Cu2 K1 Rb1 Te4 Zr1 [P2]
functional: SevenNet-l3i5 (machine-learned potential)
atomic volume: 32.6 Å³/atom

As2 Au1 Ba2 Li1 [P-6m2], +2% (10-10) biaxial strain
functional: PBEsol
atomic volume: 27.1 Å³/atom

Cu2Ga2SeS3 [C2]
functional: PBEsol
atomic volume: 19.0 Å³/atom

Al1 In1 S1 Se3 Zn1 [P1]
functional: r²SCAN
atomic volume: 25.2 Å³/atom

Cd2 S2 Se3 Zn3 [Imm2], +0.5% (001) biaxial strain
functional: PBEsol
atomic volume: 23.2 Å³/atom

Ba1 Cu1 Ga1 Pd1 [R3m], +1.5% (0001) biaxial strain
functional: rev-vdW-DF2
atomic volume: 24.1 Å³/atom

Cu1 Ga2 Rh4 Y1 [P4/mmm]
functional: PBEsol
atomic volume: 14.5 Å³/atom

Ag1 Al3 Cu2 Sc2 Zr1 [Amm2]
functional: PET-OMat-S (machine-learned potential)
atomic volume: 17.6 Å³/atom